DFT results

Calculations on the barium trisulfide (001)/scandium niobate (010) heterojunction with r2SCAN+rVV10 with HSE06 band edges yield a ΔEv (BaS3 relative to ScNbO4) of 2.21 eV and a ΔEc (BaS3 relative to ScNbO4) of -0.47 eV. Calculations on P-4m2 AlGaAs2(100) [zincblende (110)] on Fm-3m CrN(100) with r2SCAN+rVV10 with HSE06 band edges yield a ΔEv (AlGaAs2 relative to CrN) of 0.59 eV and a ΔEc (AlGaAs2 relative to CrN) of 0.73 eV.